First-principles data

| Crystal | Space group | System | Functional | Surface energy [J/m²] |
|---|---|---|---|---|
| TlSn2As2 | R-3m | (0001) surface, another cut | r2SCAN+rVV10 | 0.52 |
| HfZr2 | P-6m2 | (30-31) surface | r2SCAN | 1.97 |
| rhombohedral Ni5Mg2B2 | R-3m | (0001) facet, treated as non-magnetic | r2SCAN | 1.75 |
| hexagonal SnTh2 | P6_3/mmc | (0001) facet | PBE | 1.20 |
| trigonal Nb2NaSe4 | P-3m1 | (0001) facet | r2SCAN | 0.05 |
| cubic Ir3Ce | Pm-3m | (221) facet | PBE | 1.72 |
| tetragonal GaHf2Sb3 | P-4m2 | (001) facet | PBE | 0.77 |
| orthorhombic Ni8Zr11 | Immm | (010) facet, treated as non-magnetic | r2SCAN | 1.63 |
| cubic RhAc | Pm-3m | (210) facet | r2SCAN+rVV10 | 1.01 |
| cubic Mo3LaB3 | Pm-3n | (211) facet | r2SCAN | 1.21 |
| BaLu2In3 | I4/mmm | (001) surface | PBE | 0.16 |
| monoclinic Cu3Sb4Se8 | Pm | (001) facet | PBE | 0.11 |
| BiCuTe2 | P63mc | (0001) surface | r2SCAN+rVV10 | 0.26 |
| tetragonal Pt5SbP | P4/mmm | (001) facet, another termination | r2SCAN | 0.64 |
| tetragonal Ta2Ce3N6 | I4/mmm | (001) facet | r2SCAN | 1.38 |
| orthorhombic DyCaSi | Pnma | (101) facet | r2SCAN | 0.81 |
| cubic ZnCu2Zr | Fm-3m | (110) facet | r2SCAN+rVV10 | 2.07 |
| RhCuAs4 | P2/m | (110) surface | r2SCAN+rVV10 | 0.77 |
| Lu5Ir3 | P63/mcm | (10-12) surface | r2SCAN | 1.16 |
| cubic PdBa | Fm-3m | (331) facet | r2SCAN+rVV10 | 0.64 |
| tetragonal Pd2RaP2 | I4/mmm | (001) facet | r2SCAN | 0.71 |
| tetragonal Cu2ThGe2 | I4/mmm | (103) facet | r2SCAN+rVV10 | 1.15 |
| RbIr2Si2 | I4/mmm | (001) surface | r2SCAN | 0.39 |
| monoclinic PtBaP | P2_1/c | (001) facet | r2SCAN | 0.70 |